First-principles data

| Compound | Symmetry | System | Theory | Remark | E_f [eV/atom] |
|---|---|---|---|---|---|
| monoclinic ordered Ge₀.₆Sn₀.₄S₀.₆Te₀.₄ | Cm | - | r2SCAN | doubtful: it includes the strain energy of another functional's geometry | -0.17 |
| rhombohedral SnIn₂PbO₆ | R3̄ | - | LDA | doubtful: it includes the strain energy of another functional's geometry | -1.73 |
| trigonal HfMgN₂ | P3m1 | - | vdW-DF-C09 | - | -1.75 |
| orthorhombic PtNiTa₅Ti | Pmm2 | - | optB86b-vdW | doubtful: it includes the strain energy of another functional's geometry | -0.29 |
| rhombohedral GaIn₆N₇ | R3 | - | WC | doubtful: it includes the strain energy of another functional's geometry | -0.21 |
| orthorhombic V₃Sn₃C₄Ge₂ | Pmm2 | - | r2SCAN | - | 0.43 |
| tetragonal CuLaMg₂Ba | P4/mmm | - | PBEsol | - | 0.05 |
| orthorhombic IrZr₂Si₂ | Immm | - | r2SCAN | - | -1.09 |
| BiInSnTe₄ | - | nanosheet | PBEsol | - | -0.22 |
| monoclinic W₂NbTe₆ | Cm | - | optB86b-vdW | doubtful: it includes the strain energy of another functional's geometry | -0.17 |
| MgBeGe2P4 | I-4 | - | MS0 | - | -0.35 |
| tetragonal AlAuW₂ | I4/mmm | - | r2SCAN | - | 0.18 |
| orthorhombic ZrAg₂Rb₂Se₄ | C222 | - | HSE06 | - | -1.13 |
| rhombohedral Bi₂CaHg₂Na₂ | R3̄m | - | PET-MAD-S 1.6 (machine-learned potential) | - | -0.40 |
| tetragonal CuLiSO₄ | I4̄ | - | RPA@r²SCAN | doubtful: it includes the strain energy of another functional's geometry | -1.51 |
| AuAlS2 | P42/m | - | HSE06 | - | -0.80 |
| orthorhombic AgCNTe | Pnnm | - | LDA | doubtful: it includes the strain energy of another functional's geometry | 0.47 |
| triclinic Tl₃ZnAsSe₄ | P1 | - | LDA | doubtful: it includes the strain energy of another functional's geometry | -0.15 |
| monoclinic AlGa₂Mn₆ | C2/m | - | r2SCAN | - | -0.10 |
| orthorhombic Al₄Ni₂NbTi | Pmm2 | - | r2SCAN | - | -0.37 |
| rhombohedral Al₂In₂ScSb₅ | R3m | - | N12 | doubtful: it includes the strain energy of another functional's geometry | -0.04 |
| K2SeF2Cl4 | I4/mmm | - | r2SCAN | - | -1.62 |
| orthorhombic ordered In₀.₈₇₅Ga₀.₁₂₅P₀.₂₅As₀.₇₅ | Pmm2 | - | GAM | - | -0.12 |
| tetragonal CaSi₄O₄ | I4₁/amd | - | r2SCAN | doubtful: two programs disagree under PBEsol | -1.30 |